Simulation summary

When In_Si at the (111) extrinsic stacking fault in silicon [#227] (q = 0, including its carrier, as in heavily doped material) is calculated with r2SCAN (VASP), the Q<sub>Bader</sub>(In), site nearest the fault plane is 0.3 e, the minimum In–Si separation for the site nearest the fault plane is 2.504 Å, the distance of the In atom from its nominal position when occupying the site nearest the fault plane is 0.01 Å, the Bader charge of In far from the fault is 0.2 e, the minimum In–Si distance far from the fault plane is 2.513 Å and the off-site shift Δr(In) at a site remote from the fault is 0.01 Å. We ran r2SCAN on r2SCAN+rVV10 geometries on an In atom (bonded to 3 C, and to O of the surface) of intact adsorbed InMe3 on amorphous Al2O3 with 7.2 OH per nm² (coverage 0.90 per nm²) (remark: one small patch, and a learned potential made the glass; the surface is metastable, as it has a lower form; at best metastable, as a reacted form is lower; a bond of the surface opens) and found that its ground-state q<sub>Bader</sub>(In) is 1.30 e, its In Bader charge (core-hole state, incl. hole charge) is 1.67 e and its adsorbate Bader electron gain in the core-hole state (overstates charge transfer) is 0.12. When amorphous Si<sub>2</sub>N<sub>2</sub>O with one added In atom (charge: +1, configurational average over supercells) is calculated with r2SCAN (remark: a learned potential made the glass), the q<sub>Bader</sub>(In) at the migration saddle is 1.16 e, the total magnetization at the diffusion saddle point is 0 μ_B, the nearest-neighbour distance of In at the migration saddle point is 2.08 Å and the E<sub>strain</sub>(TS) of the amorphous host, migration is 4.94 eV. When Ga at the In position neighboring N at the O position in cubic indium oxide (charge -1, on the In site with 6 O at 2.18 Å, atom: In with 1 N at 2.16 Å and 5 O at 2.16 to 2.29 Å, 2.2 Å from the defect) is calculated with r2SCAN, the In Bader charge q (ground state) is 1.86 e and the defect-induced change in the Bader charge on indium is -0.08 e. When indium arsenide [#216] is calculated with r2SCAN, the Bader charge of In (on the site beside 4 As) is 0.83 e and the Bader charge of As (on the site beside 4 In) is -0.83 e. When one In atom on a free-standing pristine MoTe<sub>2</sub> monolayer with the trigonal prismatic 1H structure (at its adsorption site) is calculated with r2SCAN+rVV10, the electrons lost by In according to Bader charge analysis is 0.55 e, the site-projected moment of In (Hirshfeld scheme) is 0.03 μ_B, the net magnetic moment (spin) is 1 μ_B and the nearest-neighbour In–Te distance is 3.14 Å. When single In atom on freestanding pristine monolayer PtSe<sub>2</sub> in the 1T phase (at its adsorption site) is calculated with r2SCAN+rVV10, the electrons lost by In according to Bader charge analysis is 0.62 e and the nearest-neighbour In–Se distance is 2.90 Å. When a surface In atom (bonded to 4 O, and to F of the adsorbate; 1.2 Å below the adsorbate-free surface's top heavy atom) beside reacted ClF3 (split into ClF2 (on In and O) and F (on Zn)) on bare a-InGaZnO<sub>4</sub> surface (at a coverage of 0.86/nm²) is calculated with r2SCAN on r2SCAN+rVV10 geometries (remark: one small patch, and a learned potential made the glass; other products may be lower), the ground-state q<sub>Bader</sub>(In) is 1.90 e and the In Bader charge (core-hole state, incl. hole charge) is 2.34 e. We ran r2SCAN on In on Al's site in Al3Sc [Pm-3m] and found that its QTAIM atomic charge q(In) is -1.01 e, its magnetic moment on the In atom is 0.0 μ_B, its defect relaxation volume is 6.9 Å3, its shortest In-Sc interatomic distance is 2.93 Å and its shortest In-Al interatomic distance is 2.94 Å. When interstitial O in ZB indium phosphide (in the q = 0 charge state) is calculated with r2SCAN, the Bader charge of one In atom 3.5 Å from the defect center is 0.78 e, the Bader charge of one P atom 3.7 Å from the defect center is -0.81 e, the Bader charge of one In atom 3.8 Å from the defect center is 0.84 e, the Bader charge of one P atom 3.8 Å from the defect center is -0.81 e, the Bader charge of one In atom 3.9 Å from the defect center is 0.84 e and the Bader charge of one P atom 3.9 Å from the defect center is -0.83 e. When an In atom (bonded to N and 2 C) of gaseous (bis(trimethylsilyl)amido)diethylindium (InEt2(hmds)) (free gas-phase molecule) is calculated with r2SCAN on r2SCAN+rVV10 geometries, the ground-state q<sub>Bader</sub>(In) is 1.29 e and the In Bader charge (core-hole state, incl. hole charge) is 1.66 e. We ran r2SCAN+rVV10 on single In atom on freestanding monolayer 1H-MoS<sub>2</sub> with an O_S substitutional defect in the upper face (initial adsorption site, atom arriving from below) and found that its electrons lost by In according to Bader charge analysis is 0.73 e and its nearest-neighbour In–S distance is 2.87 Å.